First-principles data

| Formula | Symmetry | Case | Theory | Remark | Result |
|---|---|---|---|---|---|
| α-cristobalite SiO2(101) with a single-silanol surface concentration of 4.9 × 10¹⁴ cm⁻² | - | reaction O-H* + Nb(NtBu)(NEt2)3 → O-Nb(NtBu)(NEt2)2* + HNEt2 (first ligand exchange), 1.63 nm² cell | r2SCAN+rVV10 | - | Δμ_z per cell (z outward, surface after the step minus surface before, any gaseous product removed) 0.71 e Å |
| amorphous indium-gallium oxide (1:2 In:Ga) | - | O atom (bonded to 3 Ga at 1.87 to 2.09 Å), defect-free, quenched sample 4 | HSE06 on r2SCAN geometries | such values missed their lab check; a learned potential made the glass | ¹⁷O quadrupole coupling C_Q (eQV_zz/h) 3.77 MHz |
| (110) surface of tungsten, initially bare, with 3.5 hydrogen atoms added per square nanometer | - | recoil ejection of W from the surface, kick along the outward normal to the W atom, which has 10 W-W and 1 W-H bonds to the surface and lies 1.06 Å below the highest atom, 0.85 nm² cell at 0 K, one trajectory after a recoil of 11.21 eV | r2SCAN molecular dynamics | - | increase in potential energy at t = 162.07 fs 9.66 eV; increase in potential energy at t = 209.6 fs 9.81 eV; increase in potential energy at t = 264.87 fs 10.09 eV |
| MoP | P-6m2, #187 | vacancy-mediated migration of iridium, on Mo's site, paired with a vacancy of Mo, rich limits set by the pure elements or spontaneous vacancies, ignoring other compounds | r2SCAN | this method missed its lab check; a structure wasn't relaxed in its final electronic state; a saddle isn't fully relaxed; an upper bound; diffusion in real samples may be far faster | Q with thermal equilibrium vacancies (Mo-rich limit) 5.88 eV; Q with thermal equilibrium vacancies (P-rich limit) 4.47 eV |
| an antiparallel bilayer of MgBr2 on SnSe2 sliding from AbC AcB to AbC BaC stacking | - | sites lettered from the bottom, anions in capitals, strained to a common lattice | LDA | not checked against measurements; the LDA lacks long-range dispersion | E_b in AbC AcB stacking 8.18 meV/Å² |
| bare Ge(100) in the p(2×2) buckled-dimer reconstruction | - | surface Ge atom (bonded to H and 3 Ge; 0.4 Å below the adsorbate-free surface's top heavy atom) beside reacted HI (split into I (on Ge) and H (on Ge)), coverage 0.78 per nm² | r2SCAN on r2SCAN+rVV10 geometries | other products may be lower | net Bader charge of the germanium atom in the ground state 0.33 e; final-state Bader charge of Ge, including the core-hole charge 0.02 e |
| InAlP2 (space group P-4m2) in which Ge replaces 3.12% of the Al atoms (3.4×10²⁰ cm⁻³) | - | ordered alloy, periodic array of neutral dopants, at the undoped r2SCAN lattice, no spin-orbit coupling | LAK on r2SCAN geometries | not checked against measurements | total magnetization per dopant atom 0.99 μ_B; local magnetic moment of Ge 0.20 μ_B; contribution of Ge's neighbours to the magnetic moment 0.31 μ_B |
| C | Fd-3m, #227 | Be_C-As_C complex, charge -1, atom: Be with 3 C at 1.61 Å and 1 As at 1.81 Å, part of the defect | PBEsol ΔSCF on r2SCAN geometries | such values missed their lab check, which had only other elements; one k-point can split like atoms by about 0.3 eV | Be 1s core-level binding energy shift relative to substitutional Be on the C site in charge state -2 1.65 eV |
| tetragonal (P42/nmc) Hf0.25Zr0.75O2 with Mg on 6.25% of the cation sites and compensating vacancies on 3.12% of the O sites | - | stress-free, one quasi-random Zr23Hf7Mg2O62 cell | LDA | the same calculation in r2SCAN+rVV10 missed its lab check | mean static dielectric constant at fixed strain 37.9; smallest principal static relative permittivity, strain-clamped 22.4; intermediate principal static κ at fixed strain 43.3; ε_max^S (static, largest principal value) 48.0 |
| NiAl (CsCl prototype), Σ3 (111)[1-10] symmetric tilt grain boundary, Mg on Ni site | - | one solute atom per 0.57 nm² | RPBE | not checked against measurements | energy of the solute at its most stable segregation site minus that on a substitutional site in bulk NiAl -0.33 eV |
| wurtzite AlN | P63mc | Sc on Al's site next to a vacancy of Al, charge -2, spin 1/2, about C1 symmetry, nucleus: Sc with 5 N at 1.93 to 2.72 Å, part of the defect, 4.36 Å from the atom with the most spin | DD-PBE0 on HSE06 geometries | transition-metal guests' couplings missed their lab check | isotropic ⁴⁵Sc hyperfine coupling constant A_iso -0.40 MHz; anisotropic hyperfine constant b of ⁴⁵Sc (A∥ = a + 2b) -0.26 MHz |
| H2SO5 oxidation of the Si–H bond in Si(OSiH3)2(SiH3)-H in water (cluster model of native oxide on Si) | - | 3 further explicit waters, etchant at 1 mol/L, its parts already together, multistep oxidation | ωB97M-V/SMD//B3LYP-D4 | this method missed its lab check; a structure keeps a stray imaginary mode | Gibbs energy of the addition intermediate at 25 °C measured from the isolated reactants 61.3 kJ/mol |